Q: What does r2SCAN give for Mo2SiGe3 (Cm)?
A: The unit-cell parameter a is 8.739 Å, the unit-cell edge length b is 3.289 Å, the length of lattice vector c is 6.585 Å, the ρ is 8.292 g/cm^3, the mean nearest-neighbor separation is 2.631 Å and the lattice angle β of the conventional cell is 112.1 deg.

Task: estimate the optB88-vdW result for TiWB2 (Amm2).
Answer: average DOS within approximately ±0.4 eV of the Fermi level 0.232 states/eV per atom

Q: What does HSE06 give for the (010) surface of LaYPd$_2$In$_4$ (Amm2, no. 38) (film 4.6 angstroms in thickness) (remark: doubtful: it includes the strain energy of another functional's geometry)?
A: The E$_{surf}$ is 1.03 J m-2.

Task: estimate the PET-OMAD-S (machine-learned potential) result for CuAg$_3$Ge$_2$S$_6$ (P1, no. 1).
Answer: transverse sound velocity v$_t$ of the polycrystalline aggregate 1.869 km/s and θ$_D$ from the mean sound velocity 229.2 K